DFT results

r2SCAN gives the (101) surface plane of platinum indium phosphide Pt5InP [P4/mmm] (Pt termination above Pt and Pt and, on the other side, Pt termination above Pt and InP) a mean surface energy of 1.71 J/m² and a mean tensile surface stress averaged over directions of 1.0 N/m. r2SCAN gives the (001) surface plane of palladium aluminum silicide Pd5AlSi [P4/mmm] (2 Pd termination above Si and, on the other side, PdAl termination above 2 Pd) a mean surface energy of 1.53 J/m² and a mean tensile surface stress averaged over directions of 2.3 N/m.